DFT results

formula & space group & system & functional & result \\
\hline
C₁₆H₆F₄N₂O₂ & P2₁/c & - & r²SCAN+D3(BJ) & theoretical electronic band gap 1.11 eV \\
Nb₃W₃Mo₂ & Cmm2 & - & DFT-r2SCAN & mean density of states in a window of roughly ±0.2 eV centred on EF 0.554 states/eV per atom \\
Ta₂Mn₃Al & P4/mmm & -2.4% biaxial strain in the (110) plane & MACE-MPA-0 (machine-learned potential) & energy difference ΔE with respect to the unstrained lattice 20.55 meV atom⁻¹; direction-averaged in-plane stress σip (positive for tension) -10.48 GPa \\
Mg3N2 & P-3m1 & +3% biaxial strain in the (11-20) plane & BLYP & electron effective mass m* 0.16 m₀ \\